Calculated properties

c-diindium trioxide, Mo(In)–N(O), charge +1, spin 1/2, on the In site with 6 O at a mean 2.19 Å, about C1 symmetry, nucleus: In with 5 O at 2.16 to 2.19 Å and 1 N at 2.40 Å, 3.31 Å from the atom with the most spin
functional: PBEsol on HSE06 geometries
remark: not a gapped ground state in this method
quadrupole coupling eQVzz/h of ¹¹⁵In: 173 MHz
net spin on the atom (in its Voronoi cell): 0.003 electrons